{"compound": "Mg1 Se3 Zn2", "space_group": "P3m1, no. 156", "method": "PET-OMat-S (machine-learned potential)", "cell volume per atom [A^3/atom]": 24.7}
{"compound": "Au2 Ca1 Ga2 Sc1", "space_group": "P-3m1, no. 164", "method": "r²SCAN", "cell volume per atom [A^3/atom]": 20.1}